Computed values

Compound	Symmetry	Case	Functional	Remark	Result
HZO (HfZrO4)	Pc, No. 7	yttrium-yttrium pair (Y_Hf–Y_Zr), ordered alloy, ground-state structure in each charge state	hybrid DFT (HSE06)	not checked against measurements	ΔEf (q = 0) at a hydrostatic volume change ΔV/V0 = -1.5% 362 meV; ΔEf (q = 0) at a hydrostatic volume change ΔV/V0 = +1.5% -348 meV; ΔE_form (-2% biaxial strain, (001) plane, q = 0) 539 meV; ΔE_form (+2% biaxial strain, (001) plane, q = 0) -491 meV; ΔEf (q = 0) at -1% strain under uniaxial stress along [100] 19 meV; ΔEf (q = 0) at +1% strain under uniaxial stress along [100] -15 meV
4H-SiC	P63mc	Cl on C's site next to vanadium (V, which isn't a vacancy) on Si's site, in its lowest form at each charge	hybrid DFT (HSE06)	not checked against measurements	shift of the defect formation energy on -1.5% hydrostatic volume change, q = +2, Fermi level pinned at the valence band maximum 297 meV; shift of the defect formation energy on +1.5% hydrostatic volume change, q = +2, Fermi level pinned at the valence band maximum -293 meV; strain-induced shift in formation energy under -2% in-plane biaxial strain on (001), q = +2, EF = E_VBM 1100 meV; strain-induced shift in formation energy under +2% in-plane biaxial strain on (001), q = +2, EF = E_VBM -759 meV; change in defect formation energy at -1% strain under uniaxial stress along [100] for charge state +2, most favorable orientation, Fermi level at the VBM 316 meV; change in defect formation energy at +1% strain under uniaxial stress along [100] for charge state +2, most favorable orientation, Fermi level at the VBM -120 meV
gallium nitride (GaN)	-	sulfur-nitrogen pair (S_N–N_i), most stable geometry for each charge state	hybrid DFT (HSE06)	not checked against measurements	ΔEf (q = 0) at a hydrostatic volume change ΔV/V0 = -1.5% 387 meV; ΔEf (q = 0) at a hydrostatic volume change ΔV/V0 = +1.5% -376 meV; ΔE_form (-2% biaxial strain, (001) plane, q = 0) 799 meV; ΔE_form (+2% biaxial strain, (001) plane, q = 0) -810 meV; ΔE_form (-1% strain, uniaxial stress ∥ [100], q = 0, most stable orientation) 46 meV; ΔE_form (+1% strain, uniaxial stress ∥ [100], q = 0, most stable orientation) -184 meV